Calculated properties

We ran r2SCAN's bands fitted to HSE06's (with spin-orbit coupling) on ordered Hg0.5Zn0.5Te in I-42d (temperature: 900, bands: hse06, carriers: holes, doping: 19) and found that its HSE06+SOC band gap of the bands used is 0.71 eV.
We ran r2SCAN's bands fitted to HSE06's (with spin-orbit coupling) on As10 Cs3 In13 in R3m (temperature: 600, bands: hse06, carriers: holes, doping: 19) and found that its HSE06+SOC band gap of the bands used is 0.61 eV.
We ran r2SCAN's bands fitted to HSE06's (with spin-orbit coupling) on Be2 Hg1 Te3 in Fdd2 (temperature: 900, bands: hse06, carriers: holes, doping: 19) and found that its HSE06+SOC band gap of the bands used is 1.85 eV.
We ran r2SCAN's bands fitted to HSE06's (with spin-orbit coupling) on Fe1 Ga2 In1 in P2_1/c (temperature: 300, bands: hse06, carriers: holes, doping: 19) and found that its HSE06+SOC band gap of the bands used is 0.81 eV.
When ordered Cd0.5Zn0.5Sb1.5As0.5 in P4_1 (temperature: 600, bands: hse06, carriers: electrons, doping: 19) is calculated with r2SCAN's bands fitted to HSE06's (with spin-orbit coupling), the HSE06+SOC band gap of the bands used is 0.92 eV.
We ran r2SCAN's bands fitted to HSE06's (with spin-orbit coupling) on Al1 Na1 Te3 in Pnma (temperature: 600, bands: hse06, carriers: electrons, doping: 19) and found that its HSE06+SOC band gap of the bands used is 1.50 eV.
When Mg2Sb2Te5 in P-3m1 (temperature: 900, bands: hse06, carriers: holes, doping: 19) is calculated with r2SCAN's bands fitted to HSE06's (with spin-orbit coupling), the HSE06+SOC band gap of the bands used is 0.76 eV.
When AgCuBeSnTe4 in I-4 (temperature: 600, bands: hse06, carriers: electrons, doping: 19) is calculated with r2SCAN's bands fitted to HSE06's (with spin-orbit coupling), the HSE06+SOC band gap of the bands used is 0.68 eV.